Computed values

Crystal & System & Method & Remark & Result \\
\hline
interstitial O near the interface of amorphous Al2O3 on amorphous In3GaZn2O8 & 2.4 Å into the amorphous In3GaZn2O8 from interface 1, bonded to 2 Ga + 1 O at charge +2, bonded to 2 Ga + 1 Zn at charge -2 & hybrid DFT (HSE06) & one site in one model & net spin moment (charge state +2) 0.00 μB; length of the O atom's shortest bond, to O (charge state +2) 1.425 Å; intrinsic atomic orbital (IAO) charge of the O atom (charge state +2) -0.42 e \\
an O vacancy near the interface of orthorhombic HfO2(100) on amorphous SiO2 & 1.8 Å into the orthorhombic HfO2 from interface 2, at a site bonded to 3 Hf & hybrid DFT (HSE06) & one site in one model & net spin moment (charge state 0) 0.00 μB; shortest distance across the vacancy, Hf-Hf (charge state 0) 3.23 Å \\
near-interface V_Ga for Si3N4 on polar-face Al0.25Ga0.75N & site 3.2 Å inside Al0.25Ga0.75N from interface 1, where the metal face (0001) of Al0.25Ga0.75N meets Si3N4, with 4 N nearest neighbours & hybrid DFT (HSE06) & one site in one model & net spin moment (charge state -2) 1 μB; shortest distance across the vacancy, N-N (charge state -2) 3.49 Å; largest Hirshfeld spin of one atom, on N (charge state -2) 0.74 μB \\
C_i near the SiO2/Si3N4 interface & 1.3 Å into the amorphous SiO2 from interface 2, bonded to 1 N + 1 O + 1 Si at charge +2, bonded to 1 O + 2 Si at charge -2 & hybrid DFT (HSE06) & one site in one model; the defect moves or rebonds away from this site & net spin moment (charge state 0) 0.00 μB; length of the C atom's shortest bond, to H (charge state 0) 1.088 Å; intrinsic atomic orbital (IAO) charge of the C atom (charge state 0) -0.59 e \\
Zn-on-Hf substitutional defect near the amorphous HfO2/amorphous InGaZnO4 heterointerface & 5.5 Å deep in the a-HfO2 layer measured from interface 2, bonded to 7 O & hybrid DFT (HSE06) & one site in one model & net spin moment (charge state -2) 0.00 μB; length of the Zn atom's shortest bond, to O (charge state -2) 1.937 Å; intrinsic atomic orbital (IAO) charge of the Zn atom (charge state -2) 1.54 e \\
an extra Ca atom in silicon-rich hydrogenated amorphous silicon nitride (SiN:H) with 13% H & charge 0, mean over cells' lowest sites & DFT (r2SCAN) & the glass is a bond-switching model & net spin moment 0.0 μB \\
C_O with added H near the a-HfO2/a-In3GaZn2O8 interface & in the amorphous In3GaZn2O8, 0.5 Å away from interface 1 & hybrid DFT (HSE06) & one site in one model; the passivant doesn't stay bonded at the defect; the defect moves or rebonds away from this site & net spin moment (charge state +7) 0.00 μB \\
In-on-Al substitutional defect near the amorphous Al2O3/amorphous InGaZnO4 heterointerface & 4.5 Å deep in the a-Al2O3 layer measured from interface 2, bonded to 5 O & hybrid DFT (HSE06) & one site in one model & net spin moment (charge state 0) 0.00 μB; length of the In atom's shortest bond, to O (charge state 0) 2.021 Å; intrinsic atomic orbital (IAO) charge of the In atom (charge state 0) 1.33 e \\
near-interface V_Ga for SiO2 on polar-face Al0.25Ga0.75N & 3.9 Å into Al0.25Ga0.75N from interface 2, N-polarity (000-1) face of Al0.25Ga0.75N touching SiO2, 4 bonds to N & hybrid DFT (HSE06) & one site in one model & net spin moment (charge state 0) 3 μB; shortest distance across the vacancy, N-N (charge state 0) 3.27 Å; largest Hirshfeld spin of one atom, on N (charge state 0) 0.74 μB \\
an O vacancy with added H near the interface of amorphous ZrO2 on amorphous Al2O3 & 0.1 Å into the amorphous Al2O3 from interface 1 & hybrid DFT (HSE06) & one site in one model & net spin moment (charge state -1) 0.00 μB; length of the H atom's shortest bond, to Al (charge state -1) 1.861 Å; intrinsic atomic orbital (IAO) charge of the H atom (charge state -1) -0.24 e \\
O vacancy with added H and F near the interface of orthorhombic Hf0.5Zr0.5O2(100) on amorphous SiO2 & d = 0.7 Å from interface 1, in the o-Hf0.5Zr0.5O2 region & hybrid DFT (HSE06) & one site in one model & net spin moment (charge state +1) 1 μB; largest Hirshfeld spin of one atom, on Zr (charge state +1) 0.61 μB \\
interstitial O atom in the vicinity of the a-HfO2/a-InGa3Zn2O8 interface & 0.4 Å into the amorphous InGa3Zn2O8 from interface 2, bonded to 1 Ga + 1 Hf + 1 O at charge 0, bonded to 1 Ga + 2 Hf + 1 Zn at charge -2 & hybrid DFT (HSE06) & one site in one model & net spin moment (charge state 0) 0.00 μB; length of the O atom's shortest bond, to O (charge state 0) 1.457 Å; intrinsic atomic orbital (IAO) charge of the O atom (charge state 0) -0.38 e \\